Calculated properties

HSE06 hybrid DFT predicts that zircon scandium vanadate has a HSE06 Fermi surface complexity factor for electrons of 1, a HSE06 conduction-band effective mass in the light-mass direction of 0.85 m0, a HSE06 electron effective mass along the heaviest direction of 1.25 m0, a smallest HSE06-calculated vertical energy difference between the electron band and the next band near the CB edge of 0.88 eV, an assured Fermi surface complexity factor for electrons from HSE06 of 1 and an assured DOS mass m_d* for electrons from HSE06 of 1.07 m0. HSE06 hybrid DFT gives TiO(SO4) (titanium oxysulfate) (space group Pnma) a HSE06 Fermi surface complexity factor for electrons of 7.5, a HSE06 conduction-band effective mass in the light-mass direction of 0.41 m0, a smallest HSE06-calculated vertical energy difference between the electron band and the next band near the CB edge of 0.00 eV, an assured Fermi surface complexity factor for electrons from HSE06 of 5.1, an assured DOS mass m_d* for electrons from HSE06 of 3.42 m0 and a smallest HSE06 direct gap between the first and second conduction bands near the band edge (up to 5 eV) of 0.00 eV.